| compound | symmetry | theory | result |
|---|---|---|---|
| Ru2CaO6 | Pnma, #62 | DFT-r2SCAN | formation energy from the elements -1.7 eV atom⁻¹ |
| SbI3Br2Cl6 | P-1, #2 | r2SCAN+rVV10 | shear modulus 5.8 GPa; E-modulus 14.9 GPa; Poisson's ratio σ 0.27; mass density 3.70 g cm⁻³; bulk modulus −V(∂P/∂V) 9.5 GPa; Ranganathan–Ostoja-Starzewski anisotropy index 2.5 |